Calculated properties

[r²SCAN] Sr₂Ir₄InGa₃ (space group P4̄m2): EFG tensor eigenvalue Vzz for Sr = 0.74 ×10²¹ V/m², η of the EFG at Sr = 0.46, unsigned quadrupole coupling constant (QCC) of Sr = 5.48 MHz, Sr NQR frequency ν_NQR (highest line) = 0.898 MHz, EFG tensor eigenvalue Vzz for In = -1.49 ×10²¹ V/m², η of the EFG at In = 0.00